{"compound": "tetragonal lead titanate", "system": "Sr-on-Pb substitution (Sr(Pb))", "method": "r2SCAN with HSE06 band edges", "stable dopant charge state q (the only one) [e]": 0.00}
{"compound": "cubic Al4Sb3As", "space_group": "P-43m", "system": "P-on-As substitution (P(As)), alloy with an ordered atomic arrangement", "method": "DD-RSH-CAM", "stable dopant charge state q (the only one) [e]": 0.00}
{"compound": "InAl3P4", "space_group": "P-43m", "system": "Y on In's site, an ordered alloy", "method": "DD-RSH-CAM", "stable dopant charge state q (the only one) [e]": 0.00}
{"compound": "tetragonal indium aluminum phosphide InAlP2", "space_group": "P-4m2", "system": "Gd-on-In substitution (Gd(In))", "method": "HSE", "stable dopant charge state q (the only one) [e]": 0.00}
{"compound": "rhombohedral bismuth telluride", "system": "Sb-on-Bi substitution (Sb(Bi))", "method": "r2SCAN+rVV10 with HSE06 band edges", "remark": "this method missed its lab check", "stable dopant charge state q (the only one) [e]": 0.00}
{"compound": "rock-salt lead selenide", "system": "Pd interstitial (Pd(i))", "method": "r2SCAN+rVV10 with HSE06 band edges", "remark": "a lower state may be missing; a further charge may be stable; this method missed its lab check", "stable dopant charge state q (the only one) [e]": 0.00}
{"compound": "galena (lead sulfide)", "system": "Ar interstitial (Ar(i))", "method": "DD-RSH-CAM", "remark": "a lower state may be missing; this method missed its lab check", "stable dopant charge state q (the only one) [e]": 0.00}
{"compound": "BiSbTe3", "space_group": "P2/m", "system": "B on Sb's site, an ordered alloy", "method": "HSE", "remark": "a further charge may be stable; this method missed its lab check", "stable dopant charge state q (the only one) [e]": 0.00}
{"compound": "Al8SbAs7", "space_group": "F-43m", "system": "Gd on Al's site, an ordered alloy, on the 16e site with 4 As neighbours at a mean 2.48 Å", "method": "r2SCAN with HSE06 band edges", "stable dopant charge state q (the only one) [e]": 0.00}
{"compound": "zinc-blende gallium antimonide", "system": "Ca-on-Ga substitution (Ca(Ga))", "method": "r2SCAN+rVV10 with HSE06 band edges", "remark": "a further charge may be stable; this method missed its lab check", "stable dopant charge state q (the only one) [e]": -1}
{"compound": "cubic gallium aluminum phosphide Ga3AlP4", "space_group": "P-43m", "system": "As-on-P substitution (As(P)), alloy with an ordered atomic arrangement", "method": "HSE", "stable dopant charge state q (the only one) [e]": 0.00}
{"compound": "triclinic Ge4SeS3", "space_group": "P-1", "system": "Te-on-S substitution (Te(S)), ordered-alloy cell, site 2i, Ge coordination number 3, mean interatomic distance to these Ge atoms 2.43 Å", "method": "r2SCAN+rVV10 with HSE06 band edges", "stable dopant charge state q (the only one) [e]": 0.00}
{"compound": "luzonite-type Ga3AlAs4", "system": "B-on-Al substitution (B(Al)), alloy with an ordered atomic arrangement", "method": "HSE", "stable dopant charge state q (the only one) [e]": 0.00}
{"compound": "3R-MoS2", "space_group": "R3m", "system": "interstitial Pd", "method": "HSE", "remark": "a lower state may be missing; a further charge may be stable; this method missed its lab check", "stable dopant charge state q (the only one) [e]": 0.00}
{"compound": "paraguanajuatite (bismuth selenide)", "system": "In-on-Bi substitution (In(Bi))", "method": "DD-RSH-CAM", "remark": "a further charge may be stable; this method missed its lab check", "stable dopant charge state q (the only one) [e]": 0.00}
{"compound": "tetragonal gallium aluminum antimonide GaAlSb2", "space_group": "P-4m2", "system": "Er-on-Al substitution (Er(Al)), alloy with an ordered atomic arrangement", "method": "DD-RSH-CAM", "stable dopant charge state q (the only one) [e]": 0.00}